Calculated properties

Q: What does PBE+D3(BJ) give for NbMo3S6Se2 [Pm]?
A: The mean distance from the Nb site to its 6 nearest neighbours is 2.480 Å.

Q: What does r2SCAN+D3(BJ) give for W2Nb2Se7Te [Pm]?
A: The mean distance from the Nb site to its 6 nearest neighbours is 2.602 Å.

Task: estimate the GGA-PBE result for HfNb$_{2}$C$_{3}$ [No. 12].
Answer: mean distance from the Nb site to its 6 nearest neighbours 2.256 Å

Task: estimate the GGA-PBEsol result for NbPt$_{2}$Se$_{4}$Te$_{2}$ [No. 12].
Answer: mean distance from the Nb site to its 6 nearest neighbours 2.651 Å

Task: estimate the rev-vdW-DF2 result for CrNbTe$_{4}$ [No. 10].
Answer: mean distance from the Nb site to its 6 nearest neighbours 2.795 Å

Q: What does GGA-PBEsol give for Li$_{6}$NbAsO$_{8}$ [No. 3]?
A: The mean distance from the Nb site to its 6 nearest neighbours is 2.005 Å.

Q: What does GGA-PBEsol give for HfNbV$_{2}$O$_{8}$ [No. 3]?
A: The mean distance from the Nb site to its 6 nearest neighbours is 1.984 Å.

Task: estimate the LDA result for Hf3NbSe8 [C2/m].
Answer: mean distance from the Nb site to its 6 nearest neighbours 2.558 Å